yttrium niobate (P-4m2, no. 115), 3 GPa / revPBE (remark: doubtful: the k-points may have missed a band edge, or a crossing of bands) / hole mass (harmonic mean over directions) 1.585 m_e